Q: What does HSE06 give for CsLi3Cd2Se4 (P-3m1)?
A: The calculated minimum direct band gap is 2.14 eV.

Q: What does r2SCAN+U give for monoclinic Mn2CoF6 (P2/m)?
A: The E_f is -2.72 eV/atom.

Task: estimate the PBE result for hexagonal Pt2Sr (P6/mmm).
Answer: bulk elastic modulus 83 GPa

Q: What does r²SCAN give for hexagonal Fe8Nb4Ca (P6/mmm)?
A: The atomic volume is 14.8 Å³ per atom.